Computed values

Compound  Case  Theory  Remark  Shortest distance across the vacancy, Al-Al (charge state +1) [Å]  Largest Hirshfeld spin of one atom, on Ga (charge state +1) [μB]
an O vacancy near the interface of Al2O3 on Al0.25Ga0.75N(0001)  0.8 Å into the amorphous Al2O3 from interface 1, the Ga face, (0001), of Al0.25Ga0.75N against Al2O3, at a site bonded to 2 Al + 1 Ga  HSE06  one site in one model  3.09  0.40